First-principles data

- Br migration from adsorbed ZrBr4 to adsorbed Al(CH3CH(CH2)CH3)2 to give Al(CH3CH(CH2)CH3)2Br* + ZrBr3* on Al-terminated D023-ZrAl3(110): rev-vdW-DF2 (remark: this method puts whole depositions too far uphill) reaction energy (each species adsorbed separately) 0.47 eV
- pristine (100) facet of Cu, ordered monolayer of the amine C6H7N (R-NH2 → RNH2*, R = phenyl): rev-vdW-DF2 (remark: not checked against measurements; a small difference, which magnifies errors; at one density or more, not every molecule is bonded to the surface) reaction energy per added molecule (on going from 3.94 to 4.51 per nm², negative if favourable) -0.8 eV, reaction energy per added molecule (on going from 4.51 to 5.26 per nm², negative if favourable) -0.1 eV
- hydroxylated anatase TiO2(001), with 4.7 terminal OH per nm², C atom (in C9H21O3Ti; bonded to H, O and 2 C; one of 3 alike) of the adsorbed product of the step O-H* + Ti(OiPr)4 → O-Ti(OiPr)3* + iPrOH, coverage 0.78 per nm²: HSE06 ΔSCF on r²SCAN+rVV10 geometries (remark: not checked against measurements; the real surface's full reconstruction is left out; the product may have lower forms) core-level C 1s binding-energy shift (relative to C bonded to H, O and 2 C in gaseous Ti(OiPr)4) -0.44 eV
- Cu adatom at a close-packed Au(100) step: transition-state theory on r²SCAN+rVV10 (remark: this method missed its lab check on barriers) rate per path of hopping on the terrace (25 °C) 0.015 s⁻¹, rate per path of hopping on the terrace (100 °C) 12 s⁻¹, rate per path of hopping on the terrace (250 °C) 25000 s⁻¹, rate per path of hopping on the terrace (400 °C) 1.7e+06 s⁻¹
- cassiterite (stannic oxide), zinc incorporated on the tin sublattice paired with zinc incorporated on the tin sublattice, charge -3, spin 1/2, about Cs symmetry, nucleus: Zn with 6 O at 2.05 to 2.21 Å, part of the defect, 2.21 Å from the atom with the most spin: DD-PBE0 on HSE06 geometries (remark: the isotropic part lacks core polarization) isotropic ⁶⁷Zn hyperfine coupling a -7.68 MHz, axial ⁶⁷Zn hyperfine coupling b (A∥ = a + 2b) -0.33 MHz
- surface step IrCl(CO)3* + Si* → Ir(CO)3* + SiCl* on an Ir(111) slab carrying 7.8 preadsorbed Si atoms per nm², slab cell with a surface area of 1.03 nm²: harmonic transition-state theory on optB88-vdW//rev-vdW-DF2 (remark: the same calculation in rev-vdW-DF2 missed its lab check on clean surfaces' barriers; a bond is so stretched that an adsorbate may be little more than its pieces; it may split as it lands; the barrier may be far too high, as the path may not begin at the reactant's lowest pose; only an estimate, as no saddle converged; may be too fast, as any rise to the separated fragments isn't counted) log10 of the forward rate constant in s⁻¹ (200 °C, per site at unit coverages) 3.1, log10 of the forward rate constant in s⁻¹ (300 °C, per site at unit coverages) 4.7, log10 of the forward rate constant in s⁻¹ (400 °C, per site at unit coverages) 5.9
- zinc(II) selenide, germanium incorporated on the zinc sublattice, electrically neutral: r2SCAN on-site force constant of Ge (in any direction) 6.4 eV/Å²
- a-Si2N2O (1.7 NH2 nm⁻², 3.4 OH nm⁻², 3.4 NH nm⁻²), etch step (*NH)2(*O)SiF + HCl(g) → (*NH)(*O)SiClF + *NH2 (HCl breaking the Si-N back bond), before its 1.71 Å bond breaks, the reacting Si has bonded neighbors F at 1.59 Å, O at 1.64 Å and N at 1.69 and 1.71 Å, simulation cell area 1.18 nm²: transition-state theory on RPBE//r²SCAN+rVV10 (remark: r2SCAN+rVV10 missed its lab check on barriers; a higher saddle may lie on the way; its edge-sharing tetrahedra may be unusually reactive; one patch of a glass that a learned potential made; one site of one small amorphous model; the saddle covers only a later part of the step; the surface is metastable, as it has a lower form) log10 of the rate of crossing the barrier in s⁻¹ (from the gas at 1 Torr, per free site, 250 °C) -5.4, log10 of the rate of crossing the barrier in s⁻¹ (from the gas at 1 Torr, per free site, 600 °C) -2.5
- Hf0.5Zr0.5O2:(Ba,W) in the polar Pca2₁ phase, on 6.25% and 6.25% of cation sites respectively, cell relaxed to zero stress, single Hf14Zr14Ba2W2O64 SQS, all units switched together through Pbcm, oxygen penetrating the cation planes: r²SCAN+rVV10 (remark: not checked against measurements) switching barrier 116.8 meV per formula unit, energy of the reversed state relative to the start, with the dopants left in place 0.1 meV per formula unit, spontaneous polarization (half the charge switched along c) 79.1 μC/cm²
- nitrided SiO2 film on a 4H-SiC(11-20) substrate, O atom (bonded to 2 Si at 1.59 to 1.74 Å with an angle of 128°; 2.2 Å from the defect's centre; 4.0 Å into the amorphous SiO2 from the interface) at interstitial H (charge -1; 3.5 Å into the amorphous SiO2 from the interface) in a stack: PBEsol ΔSCF on HSE06 geometries (remark: atoms' shifts narrowly missed their lab check; one small model of the interface) core-level O 1s binding-energy shift (relative to the same atom without the defect) -2.31 eV, initial-state part of the O 1s shift (relative to the same atom without the defect) -2.11 eV, final-state (screening) part of the O 1s shift (relative to the same atom without the defect) -0.20 eV
- hydroxylated monoclinic HfO2(-111), with 2.3 terminal OH, 2.3 bridging OH and 2.3 H2O per nm², surface Hf atom (bonded to 6 O, and to N of the adsorbate; 1.9 Å below the adsorbate-free surface's top heavy atom) beside the adsorbed product of the step O-H* + Sn(NMe2)4 → O-Sn(NMe2)3* + HNMe2, coverage 0.76 per nm²: HSE06 ΔSCF on r²SCAN+rVV10 geometries (remark: its lab check passed, but had no case like this; the product may have lower forms; less sure for a transition metal in a compound) core-level Hf 4f7/2 binding-energy shift (relative to the substrate's own line) 0.12 eV
- hydrogen-passivated silicon (110) surface outside the reaction site, reaction F* + H* → HF(g) (recombinative desorption) at two top atoms that face each other across a trough (Si-F and Ge-H), in-plane supercell area 1.25 nm²: r²SCAN+rVV10 (remark: the saddle may be that of another motion) F-H distance at the transition state (a bond that the reaction forms) 0.96 Å, Ge-H distance at the transition state (a bond that the reaction breaks) 3.12 Å, Si-F distance at the transition state (a bond that the reaction breaks) 2.07 Å, lower bound on the transition state's imaginary frequency 293 cm-1